formula  case  method  remark  av. La–Cl bond distance [Å]  mean lanthanum–oxygen distance for inner-sphere water ligands [Å]  number of H-bonds donated by the solute to the outer waters  n_HB accepted from outer-shell waters
LaCl(H2O)7²⁺ (aq)  CN = 8, square antiprismatic, total spin 0  B3LYP-D4/C-PCM with 12 explicit outer waters  a species may have a lower form  3.000  2.642  14  6